First-principles data

Crystal  Space group  Case  Method  Result  lab value
4H-strontium manganite  P6$_{3}$/mmc  transition: Néel  HSE06 fit to orders  mean-field Néel temperature T_N from HSE06 energy mapping 278 K; Weiss temperature θ from exchange constants fitted to HSE06 spin-configuration energies -317 K; spin-wave bandwidth (HSE06, total-energy mapping) 47 meV; HSE06 magnon velocity v$_{m}$ by the energy-mapping method 13.7 km/s  -
alpha-O$_{4}$Sr$_{2}$V  -  transition: Néel  HSE06 fit to orders  mean-field Néel temperature T_N from HSE06 energy mapping 191 K; Weiss temperature θ from exchange constants fitted to HSE06 spin-configuration energies -233 K; spin-wave bandwidth (HSE06, total-energy mapping) 97 meV; HSE06 magnon velocity v$_{m}$ by the energy-mapping method 40.1 km/s  Curie-Weiss temperature 47 K (tetragonal, polycrystal, Curie-Weiss fit above 100 K, SQUID magnetometry)
VO (vanadium monoxide)  Pmmn  transition: Néel  HSE06 fit to orders  mean-field Néel temperature T_N from HSE06 energy mapping 1183 K; Weiss temperature θ from exchange constants fitted to HSE06 spin-configuration energies -2323 K; spin-wave bandwidth (HSE06, total-energy mapping) 230 meV; HSE06 magnon velocity v$_{m}$ by the energy-mapping method 64.0 km/s  -
FeTi2O5  Cmcm  transition: Néel  HSE06 fit to orders  mean-field Néel temperature T_N from HSE06 energy mapping 63 K; Weiss temperature θ from exchange constants fitted to HSE06 spin-configuration energies -54 K  -